First-principles data

Crystal & Symmetry & System & Theory & Remark & Result \\
\hline
antiperovskite Na₃OI & - & (001) biaxial strain, ε = -1.2% & DFT (PBE) & without LO-TO splitting & top zone-centre optical mode 319 1/cm \\
Sc2InAlO6 & R3 & -2% biaxial strain in the (0001) plane & DFT (PBEsol) & - & ΔE vs. the undeformed cell 11.69 meV atom⁻¹; average in-plane stress (σxx + σyy)/2 (tensile > 0) -8.383 GPa \\